Compound; Space group; Functional; Mean interatomic distance between strontium and its 9 nearest neighbouring atoms [Å]
Sr5CaNi3Si9; Amm2; r2SCAN; 3.350